Calculated properties

compound  functional  remark  φBn [eV]  φBp [eV]
Fm-3m TiC(100) on Fm-3m CdO(100)  r2SCAN+rVV10 with HSE06 band edges  this method failed a lab check: a barrier's change between two metals on one substrate  -0.753  1.63